With LAK with a full core hole on r2SCAN geometries, we obtain for an O atom (of a hydroxyl; neighbours Ga at 1.89 Å (which has 4 O), Ga at 2.15 Å (5 O); H at 0.999 Å; 1.0 Å from the defect) at interstitial H (charge +1; as a hydroxyl; nearest metals Ga at 2.4 Å, Zn at 2.6 Å, Zn at 2.6 Å, Ga at 2.6 Å and Zn at 2.7 Å) in amorphous Ga-Zn oxide (Ga:Zn = 1:1) (1 eV broadening, energy scale calibrated to ZnO's measured peak) (remark: not checked against measurements; a learned potential made the glass) an O K-edge XAS peak cross-section (1st of 3 peaks) of 0.85 Mb, a cross section at the 2nd of 3 maxima in the O K-edge NEXAFS of 1.39 Mb and an O K-edge XAS peak height (absolute cross section, 3rd of 3 peaks) of 0.38 Mb.

Calculations on an O atom (neighbours Ga at 1.78 Å (which has 4 O), In at 1.98 Å (4 O); 3.89 Å from the defect) at an O vacancy (charge +2; the missing O was bonded to 3 In and 1 Zn; nearest metals In at 2.2 Å, In at 2.4 Å, In at 2.8 Å, In at 3.3 Å and Zn at 3.5 Å) in InGaZnO4 in a low-density amorphous state at 5.53 g/cm³ (broadening = 1 eV, energy calibrated to expt. ZnO peak) with r2SCAN with a full core hole (remark: not checked against measurements; a learned potential made the glass; includes a lasting rearrangement of the glass) yield an O K-edge XAS peak cross-section (1st of 3 peaks) of 0.89 Mb, a cross section at the 2nd of 3 maxima in the O K-edge NEXAFS of 0.77 Mb and an O K-edge XAS peak height (absolute cross section, 3rd of 3 peaks) of 0.46 Mb.

Calculations on an O atom (neighbours Ga at 1.83 Å (which has 4 O), Zn at 1.92 Å (4 O), In at 2.09 Å (6 O)) in amorphous In-Ga-Zn oxide (In:Ga:Zn = 2:3:1) (defect-free, quenched sample 7, 1 eV broadening, energy scale calibrated to ZnO's measured peak) with r2SCAN with a full core hole (remark: not checked against measurements; a learned potential made the glass) yield an O K-edge XAS peak cross-section (1st of 2 peaks) of 0.91 Mb and a cross section at the 2nd of 2 maxima in the O K-edge NEXAFS of 0.94 Mb.

Calculations on an O atom (neighbours Zn at 1.92 Å (which has 4 O), Zn at 1.93 Å (4 O), Zn at 1.98 Å (4 O), Zn at 2.11 Å (5 O)) in non-crystalline In-Zn oxide of metal composition In:Zn = 1:5 (quenched structure 6, no defects, broadening of 1 eV, energy axis shifted so the ZnO peak matches experiment) with r2SCAN with a full core hole (remark: not checked against measurements; a learned potential made the glass) yield an O K-edge XAS peak cross-section (1st of 4 peaks) of 0.87 Mb, a cross section at the 2nd of 4 maxima in the O K-edge NEXAFS of 0.84 Mb, an O K-edge XAS peak height (absolute cross section, 3rd of 4 peaks) of 0.62 Mb and an O K-edge absorption cross section at the 4th of 4 peaks of 0.38 Mb.